compound & symmetry & case & functional & remark & result \\
\hline
SiOCH, modeled as methylated amorphous SiO2 with 2.8 Si-CH3 and 1.4 OH per nm² & - & reaction [C2H3O2]* + Ru(dmpd)2 → dmpd* + [C2H3O2]Ru(dmpd) (Ru(dmpd)2 = bis(2,4-dimethylpentadienyl)ruthenium) at a full inhibitor layer of acetic acid (bound by AcOH + OH* → C2H3O2* + H2O; 0.7 per nm²), A = 1.45 nm² per cell & ωB97M-V//r²SCAN+rVV10 & not checked against measurements; one patch of a glass that a learned potential made; the by-product is still bonded; the slab may have a lower form & energy of reaction for forming the intermediate from isolated reactants (by-product not yet released) 1.18 eV \\
gas-phase ion-pair formation e⁻ + ZnEt2(NCMe) → ZnEt(NCMe)⁺ + C2H5⁻ + e⁻ & - & NCMe: acetonitrile & PBE0-D3(BJ)//ωB97X-D3(BJ) & not checked against measurements & 0 K thermochemical limit for the reaction 7.87 eV \\
polar orthorhombic (Pca21) Hf0.5Zr0.5O2 with Y on 6.25% of the cation sites and compensating vacancies on 1.56% of the O sites & - & (001) film, in-plane biaxial strain -1%, a single quasi-random Hf15Zr15Y2O63 configuration & LDA & not checked against measurements & mean strain-clamped static permittivity, electronic plus ionic 22.2; clamped out-of-plane dielectric constant of the film (static) 24.1; tr(ε∞)/3 5.25; static dielectric tensor component ε11 at fixed strain, with 1 along the long axis a 19.3; clamped static relative permittivity along b 23.4; low-frequency dielectric constant along [001], the polar axis, at constant strain 24.1 \\
trifluoroacetylacetone (enol) adsorbed on Si(100)-(2×1), with one H on each dimer atom & - & adsorbed as the whole molecule, 0.85 per square nanometre & r²SCAN+rVV10 & at best metastable, as a reacted form is lower in r2SCAN+rVV10 & substrate deformation energy E_def,sub 0.01 eV; energy cost of distorting the adsorbate from its free geometry to its adsorbed geometry 0.01 eV; interaction energy of the deformed adsorbate and surface -0.38 eV; nonlocal dispersion contribution to the adsorption energy -0.30 eV \\
a-InGaZnO (In:Ga:Zn = 1:1:4) & - & Zn atom (bonded to 4 O at 1.88 to 2.19 Å), quenched structure 4, no defects & r²SCAN with semicore states & such values missed their lab check; a learned potential made the glass & electric quadrupole interaction constant C_Q(⁶⁷Zn) -33.1 MHz \\
gas-phase ion-pair formation e⁻ + AlMe2(OH2) → AlMe2⁻ + H2O⁺ + e⁻ & - & - & B2GP-PLYP-D3(BJ)//ωB97X-D3(BJ) & not checked against measurements & 0 K thermochemical limit for the reaction 12.16 eV \\
reaction Al(CH3CH(CH2)CH3)2(dmap)* → Al(CH3CH(CH2)CH3)2* + dmap* on Al/Ni-terminated NiAl(110) & - & dmap: 1-dimethylamino-2-propoxide & r²SCAN+rVV10//rev-vdW-DF2 & this method puts whole depositions too far uphill & reaction energy at infinite separation of the adsorbed species 0.38 eV \\
gas-phase reaction [Cu(NH2)]2 → 2 Cu(NH2) & - & - & ωB97M-V//PBE0-D3(BJ) & not checked against measurements & ΔH_298K of dissociation 240.2 kJ mol⁻¹; reaction Gibbs free energy at 298 K and 1 bar 187 kJ mol⁻¹; reaction Gibbs free energy at 500 K and 1 bar 151 kJ mol⁻¹; reaction Gibbs free energy at 700 K and 1 bar 117 kJ mol⁻¹ \\
a-InGaZnO4 (cooling rate 3 K/ps) & - & O atom (bonded to 3 In and 1 Zn at 1.97 to 2.29 Å), quenched structure 1, no defects & r²SCAN with semicore states & such values missed their lab check; a learned potential made the glass & ¹⁷O quadrupolar coupling constant C_Q 1.62 MHz \\
Ir(111)-(2×2)-O (θ = 1/4, fcc sites) & - & C atom (bonded to 3 H and N; C-N 1.46 Å; one of 2 alike) of intact adsorbed SiMe2(NMe2)2, adsorption density 0.98 nm⁻² & PBEsol ΔSCF on r²SCAN+rVV10 geometries & not checked against measurements & vacuum-referenced C 1s binding-energy shift (work function of the adsorbate-free surface added) vs. gas-phase SiMe2(NMe2)2 (C bonded to 3 H and N) 0.10 eV \\
hydroxylated hexagonal-phase La2O3 (0001) (OH coverage = 10.0 nm⁻²) & - & reaction O-H* + AlMe2Cl → O-AlMeCl* + CH4 (first ligand exchange), A = 1.20 nm² per surface cell & transition-state theory on r²SCAN+rVV10 & this method missed its lab check on barriers; a higher saddle may lie on the way; a lower path may exist & log10 k_ads→TS (k in s⁻¹) at 100 °C 0.8; log10 k_ads→TS (k in s⁻¹) at 200 °C 3.2; log10 k_ads→TS (k in s⁻¹) at 300 °C 4.8; log10 k_ads→TS (k in s⁻¹) at 400 °C 5.9 \\
the reaction CH2C(CH2)NH2* → CH2C(CH2)NH* + H* on Al-terminated θ-CuAl2(001) & - & - & RPBE//rev-vdW-DF2 & not checked against measurements; the surface itself rearranges & reaction energy at infinite separation of the adsorbed species -0.46 eV \\
Pt_5 cluster adsorbed on a freestanding MoS2 monolayer with a top-side S vacancy concentration of 1/16 & - & unreacted adsorbed state & PBEsol & the same calculation in r2SCAN+rVV10 missed its lab check; the flat form isn't level & energy of the heaped or upright form less the flat-lying form -1.25 eV \\
gas-phase dissociation BHMe⁺ → BH⁺ + CH3 & - & - & ωB97M-V//ωB97X-D3(BJ) & not checked against measurements & fragmentation energy at 0 K 6.46 eV \\
gaseous CrO & - & name: chromium monoxide & B2GP-PLYP-D3(BJ)//ωB97X-D3(BJ) & not checked against measurements; spin-contaminated & ionisation energy (vertical) 8.27 eV; vertical electron affinity 1.44 eV \\
Mn–Zn pair (neutral atoms, isolated) & - & lowest-lying state found, classical elastic scattering, repulsive part of the interaction, vs. relative kinetic energy & scalar-relativistic r²SCAN & not checked against measurements & momentum-transfer cross section at 100 eV 3.48 Å²; momentum-transfer cross section at 300 eV 2.09 Å²; momentum-transfer cross section at 1000 eV 1.08 Å²; momentum-transfer cross section at 3000 eV 0.569 Å² \\
RhF5 adsorbed on Si-terminated MnP-type RhSi(011) (axes b < a < c) & - & - & RPBE//rev-vdW-DF2 & the same calculation in rev-vdW-DF2 missed its lab check on binding energies & adsorption free energy in the harmonic approximation at 200 °C and 10 Pa -4.05 eV; adsorption free energy in the harmonic approximation at 300 °C and 10 Pa -3.77 eV; adsorption free energy in the harmonic approximation at 400 °C and 10 Pa -3.49 eV \\
perovskite-phase BaTiO3 & - & (001) film clamped to the lattice of SrVO3, space group P4mm, pseudocubic axes a ≤ b, single domain at 0 K and fixed strain & PBEsol & the same calculation in r2SCAN+rVV10 missed its lab check; the cell is polar, so this may be a frozen ferroelectric's response; r2SCAN+rVV10 missed a lab check of how strain shifts anatase's soft mode & out-of-plane polarization change ΔP⊥ under a field of 1 MV/cm applied in the softer sense 1.50 μC/cm2; energy stored per unit volume at a through-thickness field of 1 MV/cm of the softer polarity 0.77 J/cm³ \\
amorphous indium gallium oxide with an atomic In:Ga ratio of 1:2 & - & O atom (neighbours Ga at 1.82 Å (which has 4 O), Ga at 1.83 Å (4 O), In at 2.20 Å (4 O); 3.16 Å from the defect) at an O vacancy (charge +1; the missing O was bonded to 1 In and 2 Ga; nearest metals In at 2.1 Å, Ga at 2.3 Å, Ga at 2.4 Å, In at 3.1 Å and Ga at 3.5 Å) & LAK on r²SCAN geometries & not checked against measurements; a learned potential made the glass; this form is never the stable one in HSE06 & one-third of the trace of the ¹⁷O hyperfine tensor -71.1 MHz; smallest-magnitude ¹⁷O A-tensor principal component -62.1 MHz; ¹⁷O hyperfine coupling Ayy (intermediate-magnitude principal value) -62.5 MHz; ¹⁷O hyperfine tensor eigenvalue of greatest magnitude -88.5 MHz \\
substitutional fluorine impurity (F_O) in amorphous In-Ga-Zn-O of composition In:Ga:Zn = 1:4:1 & - & on the site of the oxygen atom that had bonds of 1.91, 1.92 and 2.44 Å to Ga, Zn and In, EF at the bottom of the conduction band, with respect to ½F2 and ½O2 & DD-PBE0 & a learned potential made the glass; not checked against measurements; one site in one model & E_f (q = +1) -0.46 eV; E_f (q = -1) -0.55 eV \\
gas-phase ion-pair formation e⁻ + EtCOMe → CH3CO⁺ + C2H5⁻ + e⁻ & - & parent molecule: 2-butanone & ωB97M-V//ωB97X-D3(BJ) & not checked against measurements & 0 K thermochemical limit for the reaction 10.68 eV \\
aqueous conversion of [Ta(H2NSO3)(OH)4(H2O)] (distorted octahedral, singlet, ligand bound by 1 sulfuryl O) to [Ta(H2NSO3)(OH)4] (octahedral, singlet, ligand bound by 1 amide N and 1 sulfuryl O) & - & balanced by liquid water; ligand, in any protonation state: sulfamate & LC-ωPBE-D3(BJ)/SMD//B3LYP-D4 with no outer waters & not checked against measurements & standard free energy change ΔG° at 25 °C 13.0 kJ mol⁻¹ \\
Hf-substituted beta-Ga2O3 (C2/m, Ga-site fraction 1.67%, dopant concentration 6.3×10²⁰ cm⁻³) & - & periodic neutral impurity centers, 6 O in the first coordination shell, pristine r2SCAN lattice vectors, non-SOC calculation & LAK on r²SCAN geometries & the same calculation in HSE06 missed its lab check & calculated energy gap change of the dopant-free host with an equal number of excess electrons in a homogeneous neutralizing background -0.003 eV; increase in the absorption threshold energy on adding the same number of electrons to the undoped host in jellium 0.826 eV; optical mass m_opt with the donors replaced by host atoms and jellium at the same free-electron count 0.393 mₑ; unscreened plasma frequency of the undoped host with the same number of electrons in a jellium background 1.49 eV \\
β-Ga2O3 & C2/m & v(Ga), Ga site in a shell of 4 O, mean radius 1.84 Å, charge states -1 and -2 with net moments of 2 μB and 1 μB respectively, the -1 state being metastable & DD-r²SCAN & one charge is never the lowest (negative U); the host also self-traps holes; such values missed their lab check & emission bandwidth at 0 K for hole capture by a center of charge -2 0.56 eV \\